Computed values

At the PBE level, Ba2ZrTiO6 (Fm-3m) (remark: doubtful) shows a static ε_r of 269.1.
According to PBE, cubic dirubidium selenide has a static ε_r of 6.5.
According to PBE, antifluorite disodium selenide (Fm-3m, no. 225) has a static ε_r of 7.5.
At the PBEsol level, yttrium(III) oxide (R-3c, no. 167) shows a static ε_r of 15.7. Measurements on Y2O3 (cubic, Ia-3) find a static permittivity of 15.
At the PBE level, PbMgSe2 (R-3m, no. 166) (remark: doubtful) shows a static ε_r of 50.5.
At the PBE level, GaAl5As3P3 (Pmm2, no. 25) shows a static ε_r of 11.5.
At the PBE level, Ge2ZrTiO8 (P2, no. 3) shows a static ε_r of 22.4.
According to PBE, 3C-SiC (F-43m) has a static ε_r of 10.3. Measurements on it find a static permittivity of 9.7 (3C, 300 K).
At the PBEsol level, lutetium orthoaluminate (Imma, no. 74) shows a static ε_r of 32.9. As measured, LuAlO3 (orthorhombic, Pnma) has a static permittivity of 12 (film, accumulation capacitance).
According to PBEsol, vacancy-ordered double perovskite rubidium hexachlorostannate(IV) has a static ε_r of 7.7.
According to PBEsol, yttrium orthoniobate (P2_1, no. 4) has a static ε_r of 25.0.
According to LDA, Sc2Ti2O7 (C2/m, no. 12) has a static ε_r of 15.1.
According to PBEsol, GaAlSe3 (Cc) has a static ε_r of 10.9.
At the r2SCAN level, Be2SeS (P-4m2) shows a static ε_r of 7.3.
At the PBE level, Hf2SiGeO8 (Immm) shows a static ε_r of 23.2.
At the PBEsol level, Sc2AlBiO6 (R3) shows a static ε_r of 26.5.
At the PBE+D3(BJ) level, sulphur (P3_121, no. 152) shows a static ε_r of 6.1. In the lab, S (Fddd) shows a static permittivity of 4 (298 K).